Computed values

DFT (r2SCAN) predicts that an O atom (bonded to 2 In and 2 Ga at 1.90 to 2.30 Å) in a-InGaZnO4 (cooling rate 270 K/ps) (pristine, quenched model 7) (remark: such values missed their lab check; a learned potential made the glass) has a ¹⁷O QCC (C_Q) of 1.30 MHz and a quadrupolar asymmetry of 0.31.